Calculated properties

| Compound | Symmetry | System | Functional | Remark | ω_max(Γ) [cm-1] |
|---|---|---|---|---|---|
| NiCu₃Mg₂ | P3̄m1, trigonal | on the lattice of NiCu3Al2 | PET-OMat-S (machine-learned potential) | without LO-TO splitting | 340 |
| Ti₂PdSb₃ | P4̄m2, tetragonal | - | HSE06 | without LO-TO splitting | 226 |
| Na₂Li₂SnO₄ | C2/m, monoclinic | -1.5% uniaxial strain along [100] | PBEsol | without LO-TO splitting | 588 |
| Hg2PdCu3 | P-3m1 | - | r2SCAN | without LO-TO splitting | 173 |
| W₂SO₅ | P4mm, tetragonal | +1.5% biaxial strain in the (110) plane | MACE-MPA-0 (machine-learned potential) | doubtful: it relaxed to a cell whose proportions differ from the given one's by over 8%; without LO-TO splitting | 1001 |
| Zn₃SSeTe | Cm, monoclinic | - | r²SCAN+D3(BJ)-ATM | without LO-TO splitting | 306 |
| Zn₂SnSiN₄ | I4̄, tetragonal | - | PBEsol | without LO-TO splitting | 777 |
| HfRu₂B₂ | I4/mmm, tetragonal | - | r2SCAN | without LO-TO splitting | 500 |
| Zn₂SiO₄ (zinc silicate) | P3̄m1, trigonal | - | r2SCAN | without LO-TO splitting | 941 |
| Pt₅Au | P4/mmm, tetragonal | - | PBEsol | without LO-TO splitting | 191 |
| Ba₂AuCu | Fm3̄m, cubic | - | SevenNet-l3i5 (machine-learned potential) | without LO-TO splitting | 75 |
| MgCdZn₃S₅ | R3m, rhombohedral | +1% uniaxial strain along [1-100] | PBEsol | without LO-TO splitting | 387 |